At the ωB97M-V/SMD//B3LYP-D4 level, the aqueous reaction NH2OH + H16OSi10 (SMILES O[SiH]1[SiH]2[SiH2][SiH]3[SiH2][SiH]([SiH2]2)[SiH2][SiH]1[SiH2]3) → H19NO2Si10 (SMILES NO[SiH](O)[SiH]1[SiH2][SiH]2[SiH2][SiH2][SiH2][SiH]([SiH2]2)[SiH2]1) (undissociated molecules at 1 mol/L in pure water, no explicit solvent) (remark: checked against only a few measurements) shows a G(products) − G(reactants) at 25 °C of -54.6 kJ/mol and an electronic energy difference ΔE_el (products minus reactants) of -97.9 kJ/mol. At the ωB97M-V/C-PCM//B3LYP-D4 level, the reaction CH3C(O)OOH + GeF2(OH)(GeH3) → CH3COOH + GeF2(OH)(OGeH3) in aqueous solution (1 mol dm⁻³ in pure water, undissociated forms, no explicit solvent) (remark: checked against only a few measurements) shows a G(products) − G(reactants) at 25 °C of -345.6 kJ/mol.